DFT results

## α-cristobalite SiO2(101) surface with 4.9 single silanol groups per nm², band of the antisymmetric C-H stretch of CH3 bonded to O (6 modes per cell) at the reacting site before the step O-Hf(OMe)3* → O-HfH(OMe)2* + H2C=O (earlier: Hf(OMe)4 monomer binds at O-H and loses OMe as MeOH), cell covering 1.6 square nanometres
DFT-PBEsol results
remark: such values missed their lab check in r2SCAN+rVV10
ω_harm (intensity-weighted mean): 2988 cm⁻¹